Calculated properties

Formula  Space group  System  Method  Remark  Result
gaseous CF3CH=CHCF3  -  name: (E)-1,1,1,4,4,4-hexafluoro-2-butene  G0W0@ωB97X-D3(BJ)//ωB97X-D3(BJ)  not checked against measurements  binding energy of occupied level 11, counted from the highest, with levels of like energy grouped 20.7 eV; binding energy of occupied level 12, counted from the highest, with levels of like energy grouped 20.8 eV; binding energy of occupied level 13, counted from the highest, with levels of like energy grouped 22.0 eV; binding energy of occupied level 14, counted from the highest, with levels of like energy grouped 23.5 eV; binding energy of occupied level 15, counted from the highest, with levels of like energy grouped 25.0 eV; binding energy of occupied level 16, counted from the highest, with levels of like energy grouped 27.3 eV
ordered Hf0.5Zr0.5O2  Pc, #7  N-on-O substitution (N_O), O site, 2 Hf + 2 Zr neighbours at a mean 2.19 Å, net moment 0 μB at charge +5 and 1 μB at charge +4, metastable form at charge +5  HISS  it has rearranged away from the named sites; one charge is never the lowest (negative U); an unsure charge correction; a lower structure may be missing; such values missed their lab check  ΔE_rel at q = +5, initial geometry q = +4 1.47 eV; SHR in charge state +5, from the geometry of charge state +4 39; ħΩ (charge +5, +5/+4 configuration coordinate) 33 meV; ΔE_rel at q = +4, initial geometry q = +5 1.61 eV; SHR in charge state +4, from the geometry of charge state +5 40; ħΩ (charge +4, +5/+4 configuration coordinate) 36 meV
chd* → cyclo[CH2CHCHCHCHCH]* + H* on Rh(111) with 3.0 CH2CHCH2 nm⁻² preadsorbed  -  1.01 nm² cell, chd: 1,3-cyclohexadiene  harmonic transition-state theory on rev-vdW-DF2  this method missed its lab check on clean surfaces' barriers; the barrier may be too high, as the path starts above the reactants' lowest state; the layer rearranges into a higher form than its reference, and a lower one may exist; any barrier to entering the layer is left out; may be too fast, as any rise to the separated fragments isn't counted  log10 of the reactive sticking coefficient at 300 °C, neglecting site blocking by the layer 0.0
a bilayer of WSSe (S-W-Se from the bottom) on WSSe (Se-W-S from the bottom) with its upper layer shifted 1/6 of the cell's long diagonal from AbA AbA stacking  -  at +4% biaxial strain, sites lettered from the bottom, anions in capitals, AbA BcB is at 1/3  r2SCAN+rVV10  not checked against measurements  energy difference ΔE with respect to the AbA BcB stacking order 52.55 meV per unit cell; van der Waals gap (distance between facing atomic planes) 3.436 Å; electrostatic potential offset between vacuum plateaus (top minus bottom) -11.7 mV
GeH2(SiH3)-SiH3 (SiGe cluster model) + F⁻ at TS1 of aqueous Ge-Si bond cleavage  -  2 further explicit waters, etchant at 1 mol/L, direct path with no adduct; at this point: Ge-F forms, Ge-O forms and Ge-Si breaks  ωB97M-V/SMD//B3LYP-D4  -  central Ge atomic charge (IAO) 0.70 e; partial charge on the leaving silicon from intrinsic atomic orbital analysis -0.28 e
gaseous SnMe3(NH2)  -  name: amidotrimethyltin  binary-encounter-Bethe (BEB) theory on G0W0 levels//ωB97X-D3(BJ)  not checked against measurements  σ_ion (total, electron impact, 10 eV) 0.124 Å²; σ_ion (total, electron impact, 12 eV) 0.874 Å²; σ_ion (total, electron impact, 15 eV) 2.67 Å²; σ_ion (total, electron impact, 20 eV) 6.76 Å²; σ_ion (total, electron impact, 30 eV) 12.3 Å²; σ_ion (total, electron impact, 50 eV) 16.3 Å²
amorphous oxide of Ga and Zn in the atomic ratio 1:5  -  O atom (neighbours Zn at 1.88 Å (which has 4 O), Zn at 1.95 Å (4 O), Zn at 1.99 Å (4 O), Zn at 2.02 Å (4 O); 2.68 Å from the defect) at an O vacancy with one H 2.3 Å away (charge -1; as H on metal; the missing O was bonded to 2 Ga and 1 Zn; the metals nearest to the vacant site are Ga at 1.6 Å, Ga at 1.8 Å, Zn at 2.5 Å, Zn at 2.9 Å and Zn at 3.3 Å)  HSE06 on r2SCAN geometries  such values missed their lab check; a learned potential made the glass; metals trap two of the electrons, and in HSE06 such forms are almost never as stable as charge +1  ¹⁷O NMR quadrupolar coupling parameter C_Q 2.39 MHz; quadrupolar asymmetry parameter ηQ 0.47
splitting of surface-bound SiH3Cl into adsorbed SiH3 and one chlorine adatom on the silicon-terminated (110) face of Mo3Si precovered with 5.9 iodine atoms per square nanometer  -  1.35 nm² surface supercell  harmonic transition-state theory on RPBE//rev-vdW-DF2  the reactant is unbound in this method, so this means little  lg(k_fwd/s⁻¹) at 200 °C -13.9; lg(k_fwd/s⁻¹) at 300 °C -9.7; lg(k_fwd/s⁻¹) at 400 °C -6.8
Nb diffusion along the symmetric tilt grain boundary of hcp Ru with boundary plane (10-12) and tilt axis [1-210]  -  -  GGA-PBEsol  the same calculation in r2SCAN missed its lab check  Ea along [1-210], with any defect formation energy included 4.14 eV; Ea along [10-1-1], with any defect formation energy included 4.73 eV; minimum activation energy over directions, referenced to bulk diffusion -1.20 eV; Ea,gb(min) − Ea,bulk + ΔE_seg -1.82 eV
aqueous equilibrium [MoO3(HPO4)]²⁻ + H3PO4 + H2O ⇌ [MoO2(HPO4)(H2PO4)(OH)(H2O)]²⁻  -  ligand, in any protonation state: phosphate  ωB97M-V/SMD//B3LYP-D4 with no outer waters  not checked against measurements, and ωB97M-V/SMD's mean absolute error on binding constants is 9.3 log units  log K value for the reaction at 25 °C 3.8; standard Gibbs energy of reaction (ΔrG°) at 25 °C -21.5 kJ/mol
amorphous indium gallium zinc oxide with an atomic ratio of In:Ga:Zn = 3:2:1  -  O atom (bonded to 2 In and 2 Ga; 3.85 Å from the defect) at an O vacancy holding one H (charge -1; as H on metal; the missing O was bonded to 2 In and 1 Ga; nearest metals Ga at 1.7 Å, In at 1.8 Å, In at 2.2 Å, Ga at 3.1 Å and Ga at 3.4 Å)  r²SCAN  not checked against measurements; a learned potential made the glass; it may ionize in a larger cell; metals trap two of the electrons, and in HSE06 such forms are almost never as stable as charge +1; without the cell's charged background, about 0.2 eV higher per unit of positive charge; with the core hole its sign may differ  O 1s BE shift (initial state only) vs. mean O BE of the defect-free film 0.10 eV; initial-state ΔBE(O 1s) vs. the same atom without the defect -0.19 eV
the gas-phase ligand exchange ScBr3 + SiCl(CH3)3 → ScBr2Cl + SiBr(CH3)3  -  -  ωB97X-D3(BJ)  -  entropy of activation at 298 K and 1 bar (singlet pathway, from separated reactants) -173.1 J/(mol K); ZPE correction to the singlet barrier height measured from the isolated reactants 3.3 kJ/mol